Computed values

formula & space group & case & functional & computed electronic band gap [eV] & measured \\
\hline
Al3PAs2 & P3m1 & +2% uniaxial strain parallel to [1-100] & hybrid DFT (HSE06) & 1.99 & - \\
Mg4Rh3Ir & R-3m & - & optB88-vdW & 0.00 & - \\
RhMo4 & R-3m & - & DFT (r2SCAN) & 0.00 & Mo0.8Rh0.2 (alloy): band gap = 0 eV (a metal, no gap) \\
CdAg2GeSe2S2 & C2 & - & hybrid DFT (HSE06) & 1.28 & - \\
Zr3HfCl8 & R3m & - & HSE06+D3 & 1.43 & - \\
TiAg2MgS4 & I-42m & - & B3PW91 & 2.53 & - \\
Ga2ZnLa3 & P4/mmm & - & hybrid DFT (HSE06) & 0.00 & - \\
Cu5Si & P-62m & -3% uniaxial strain along [11-20] & HISS & 0.00 & - \\